Computed values

When a random alloy of NbSe0.5S1.5 (P63/mmc) is calculated with r²SCAN+rVV10, the average magnitude of the local Nb spin moment (atomic spheres) is 0.42 μB.
We ran r2SCAN meta-GGA on a randomly mixed alloy of MgₓV₁₋ₓS (x = 0.938) (Fm-3m) and found that its average magnitude of the local V spin moment (atomic spheres) is 2.44 μB.
We ran r²SCAN+U on a random alloy of CaV0.75Mn0.25O3 (Pnma) and found that its average magnitude of the local Mn spin moment (atomic spheres) is 3.01 μB and its average magnitude of the local V spin moment (atomic spheres) is 0.56 μB.
When a randomly mixed alloy of YVₓFe₁₋ₓO₃ (x = 0.25) (Pnma) is calculated with r²SCAN+U, the average magnitude of the local Fe spin moment (atomic spheres) is 3.93 μB and the average magnitude of the local V spin moment (atomic spheres) is 1.43 μB.